Simulation summary

ReGaSi [P4/nmm] by HSE12 → calculated largest spacing between adjacent energy levels near the Fermi level 0.907 eV, calculated energy of the lowest unoccupied state relative to the highest occupied state 0.907 eV
ordered Sr₀.₇₅Ca₀.₂₅S [No. 65] by HSE → cell length a 8.428 Å, unit-cell parameter b 11.92 Å, length of lattice vector c 4.214 Å, ρ 3.383 g/cm^3, mean NN distance 2.955 Å, mean nearest-neighbour (NN) distance of strontium for a coordination number of 6 2.997 Å